First-principles data

Q: What does DFT (LDA) give for Zr2PdCu3Al2 (P3m1)?
A: The mean density of states in a window of roughly ±0.2 eV centred on EF is 0.420 states/eV per atom.

Task: estimate the DFT-PBEsol result for Ir8Ni3 (C2/m) (-0.75% uniaxial strain along [001]).
Answer: mean density of states in a window of roughly ±0.4 eV centred on EF 1.178 states/eV per atom, strain energy 0.839 meV per atom and uniaxial stress (tension positive) -2.607 GPa